With r²SCAN, we obtain for an O vacancy near the interface of GeO2 on Ge(001) (0.6 Å into the amorphous GeO2 from interface 1, total charge 0, reaction: among the atoms of Ge-Ge + NH3, a step that breaks N-H and forms Ge-H) (remark: one path at one site in one model; a more direct path may be much lower; an end point may not be fully relaxed; the path dips below its start; only H's modes are counted; not checked against measurements) a ΔZPE of the forward barrier for H of -0.183 eV, a ZPE correction to the forward barrier (D) of -0.129 eV, a ZPE correction to the reverse activation energy (H) of -0.084 eV, a zero-point vibrational energy correction to the reverse activation barrier, deuterium isotope of -0.060 eV, a ΔZPE of reaction for H of -0.098 eV and a zero-point energy contribution to ΔE of reaction, with deuterium of -0.069 eV.
Calculations on dangling bond on a silicon atom with two nitrogen and one oxygen nearest neighbors, in the vicinity of the Si4O5N2/Si(001) interface (4.1 Å into the amorphous Si4O5N2 from interface 1, total charge 0, reaction: Si-H + HCl → Si-Cl + H2) with r²SCAN (remark: one path at one site in one model; only H's modes are counted; not checked against measurements) yield a ΔZPE of the forward barrier for H of -0.055 eV, a ZPE correction to the forward barrier (D) of -0.039 eV, a ZPE correction to the reverse activation energy (H) of 0.046 eV, a zero-point vibrational energy correction to the reverse activation barrier, deuterium isotope of 0.032 eV, a ΔZPE of reaction for H of -0.100 eV and a zero-point energy contribution to ΔE of reaction, with deuterium of -0.071 eV.
With r²SCAN, we obtain for a Si DB backed by three Si atoms near the Si(001)/HfSiO4 interface (0.5 Å into the Si from interface 2, the lower (001) face of Si against HfSiO4, total charge 0, reaction: Si-H + H′2 → Si-H′ + HH′) (remark: one path at one site in one model; only H's modes are counted; the same calculation in HSE06 missed its lab check) a ΔZPE of the forward barrier for H of -0.039 eV, a ZPE correction to the forward barrier (D) of -0.028 eV, a ZPE correction to the reverse activation energy (H) of -0.031 eV, a zero-point vibrational energy correction to the reverse activation barrier, deuterium isotope of -0.022 eV, a ΔZPE of reaction for H of -0.008 eV and a zero-point energy contribution to ΔE of reaction, with deuterium of -0.006 eV.
With r²SCAN, we obtain for a Si dangling bond (backed by three O) near the interface of SiO2 on Si(110) (4.3 Å into the amorphous SiO2 from interface 2, total charge 0, reaction: Si-H + HCl → Si-Cl + H2) (remark: one path at one site in one model; the reactants have a lower arrangement; only H's modes are counted; not checked against measurements) a ΔZPE of the forward barrier for H of -0.078 eV, a ZPE correction to the forward barrier (D) of -0.055 eV, a ZPE correction to the reverse activation energy (H) of 0.020 eV, a zero-point vibrational energy correction to the reverse activation barrier, deuterium isotope of 0.014 eV, a ΔZPE of reaction for H of -0.098 eV and a zero-point energy contribution to ΔE of reaction, with deuterium of -0.070 eV.
With r²SCAN, we obtain for a C dangling bond (backed by three C) near the interface of SiO2 on diamond(111) (0.7 Å into the diamond from interface 1, total charge 0, reaction: C• + H2 → C-H + H) (remark: one path at one site in one model; only H's modes are counted; not checked against measurements) a ΔZPE of the forward barrier for H of -0.047 eV, a ZPE correction to the forward barrier (D) of -0.033 eV, a ZPE correction to the reverse activation energy (H) of -0.059 eV, a zero-point vibrational energy correction to the reverse activation barrier, deuterium isotope of -0.041 eV, a ΔZPE of reaction for H of 0.012 eV and a zero-point energy contribution to ΔE of reaction, with deuterium of 0.008 eV.